Simulation summary

[PBEsol on r²SCAN+rVV10 geometries] a free-standing (110) film of 8 cation layers cut from tetragonal (P42/nmc) ZrO2, indexed on a 3.6 × 3.6 × 5.2 Å cell, with 2 × (O replaced by 2 F) on each face per 26 Å² cell (remark: not checked against measurements; it may have no barrier to the lower form; only metastable): surface energy per unit area (mean of both faces, relative to the crystal and free HF and H2O at 0 K) = -1.25 J/m², relative energy (references: monoclinic P21/c bulk, free HF and free H₂O, 0 K) = -178.5 meV per cation, energy of the exchange reaction between the bare film and HF, evolving H₂O, per O replaced by 2 F (negative if exothermic) = -2.465 eV, magnitude of the vacuum-level step across the film = 0.01 eV